At the DFT (LDA) level, CaZrO3 (11-20) [P3m1] (5.3 Å film) shows an average nearest-neighbor distance ⟨d_NN⟩ of 2.042 angstrom, a distance between the top and bottom atomic planes of the slab of 4.567 angstrom and a shortest nearest-neighbor distance of 1.912 angstrom.
At the DFT (PBEsol) level, YSc3InN5 (010) [Imm2] (6.9 Å film) shows an average nearest-neighbor distance ⟨d_NN⟩ of 2.242 angstrom, a distance between the top and bottom atomic planes of the slab of 4.658 angstrom and a shortest nearest-neighbor distance of 2.149 angstrom.
According to DFT (PBE), RuCo (001) [P2/m] (12.7 Å film) has an average nearest-neighbor distance ⟨d_NN⟩ of 2.518 angstrom, a distance between the top and bottom atomic planes of the slab of 10.58 angstrom and a shortest nearest-neighbor distance of 2.475 angstrom.
According to DFT (LDA), the (10-10) surface of VTaC2 [R-3m] (5.2 Å film) has an average nearest-neighbor distance ⟨d_NN⟩ of 1.951 angstrom, a distance between the top and bottom atomic planes of the slab of 4.199 angstrom and a shortest nearest-neighbor distance of 1.879 angstrom.
At the DFT (PBEsol) level, a (001) film of CoAl2 (about 8 Å thick, with Ga for the outermost Al) shows an average nearest-neighbor distance ⟨d_NN⟩ of 2.489 angstrom, a vertical distance between the top and bottom atoms of 6.911 angstrom and a substituent–host nearest-neighbor distance in the film of 2.537 angstrom.
At the DFT (PBEsol) level, NbCu (10-10) [P6_3/mmc] (3.4 Å film) shows an average nearest-neighbor distance ⟨d_NN⟩ of 2.396 angstrom, a distance between the top and bottom atomic planes of the slab of 1.732 angstrom and a shortest nearest-neighbor distance of 2.331 angstrom.
According to DFT (PBE), AlN (110) [Fm-3m] (12.9 Å film) has an average nearest-neighbor distance ⟨d_NN⟩ of 1.987 angstrom, a distance between the top and bottom atomic planes of the slab of 11.46 angstrom and a shortest nearest-neighbor distance of 1.940 angstrom.
At the DFT (LDA) level, the (0001) surface of Fe3Ge [P63/mmc] (8.1 Å film) shows an average nearest-neighbor distance ⟨d_NN⟩ of 2.426 angstrom, a distance between the top and bottom atomic planes of the slab of 6.502 angstrom and a shortest nearest-neighbor distance of 2.406 angstrom.